{"compound": "lithium metaborate", "space_group": "I-42d", "system": "Li_i defect, optimal growth conditions for forming the defect", "method": "r2SCAN with HSE06 band edges", "midgap formation energy [eV]": 2.21}
{"compound": "Mg2N3V", "space_group": "Cmc2_1", "system": "Mo_V defect", "method": "HSE06", "E(+1/0) - E_VBM [eV]": 2.33, "E_CBM - E(+1/0) [eV]": 0.72}
{"compound": "PtSbSe", "space_group": "P213", "system": "(111) surface, ending in 3 Se over 3 Sb", "method": "r2SCAN", "WF [eV]": 5.4}
{"compound": "NiV2O6", "space_group": "P-1", "system": "neutral V vacancy, site 2i at 0.45 0.71 0.47, V-rich", "method": "r2SCAN+U", "defect formation enthalpy ΔHf [eV]": 10.2}
{"compound": "(0 0 1)-oriented H8O8SnSr2 surface", "space_group": "P2_1/c", "system": "terminated by half a layer of O4H2 over 2 H, from the bulk band edges", "method": "HSE06", "ionization potential (IP) [eV]": 7.3}
{"compound": "CaMg3N4Si", "space_group": "I4_1/a", "system": "V_Mg⁰ defect, 16f site at (0.02, 0.09, 0.06), Mg-rich conditions", "method": "r2SCAN", "defect formation enthalpy ΔHf [eV]": 5.1}
{"compound": "ScInSe2", "space_group": "R3m", "system": "Ni on Sc's site", "method": "r2SCAN+rVV10 with HSE06 band edges", "remark": "further charges may be stable", "E(−1/−3) - E_VBM [eV]": 0.29, "E_CBM - E(−1/−3) [eV]": 0.11}
{"compound": "LaCuIn", "space_group": "P-62m", "system": "neutral La vacancy, La-rich", "method": "r2SCAN", "defect formation enthalpy ΔHf [eV]": 2.9}
{"compound": "Al2BiSb", "space_group": "I-42d", "system": "C_Bi defect", "method": "HSE06", "E(0/−1) - E_VBM [eV]": 0.03, "E_CBM - E(0/−1) [eV]": 1.24}
{"compound": "EuPd2Sb2", "space_group": "P4/nmm", "system": "(100) surface, ending in EuPd2Sb2 over EuPd2Sb2", "method": "r2SCAN", "on-site magnetic moment μ of the outermost Eu atoms [Bohr magnetons]": 6.89}
{"compound": "(1 1 -1)-oriented Ag3P11 surface", "space_group": "Cm", "system": "terminated by half a layer of Ag over P, from the bulk band edges", "method": "r2SCAN", "electron affinity [eV]": 3.8}
{"compound": "pyrochlore lanthanum hafnium oxide", "system": "Zr_La defect", "method": "r2SCAN with HSE06 band edges", "full width at half maximum of the emission band at 300 K for hole capture at charge 0 [eV]": 0.57}